At the PBEsol on HSE06 geometries level, B on Ga's site next to a vacancy of As in zinc-blende GaAs in F-43m (charge 0, spin 1/2, about Cs symmetry, nucleus: As with 4 Ga at 2.44 to 2.50 Å, 6.59 Å from the atom with the most spin, mean of 2 alike) (remark: this charge is never the stable one; the isotropic part lacks core polarization; in a test radical the isotropic part was over 25% off the all-electron value) shows an A_iso(⁷⁵As) of 65.1 MHz and a ⁷⁵As anisotropic hyperfine constant b (A∥ = a + 2b) of 1.39 MHz.